Simulation summary

In the lab, Mn3Ge (D0_22, I4/mmm) shows a saturation moment per atom of 0.23 μB (298 K, composition Mn3.4Ge).
Q: What does OFR2 give for Mn₃Ge (space group Pm3̄m) (UUD spin structure)?
A: The net magnetization is 0.39 μ_B/atom.

Q: What does optB88-vdW give for Mn₃PO₇ (space group R3m)?
A: The net magnetization is 1.09 μ_B/atom.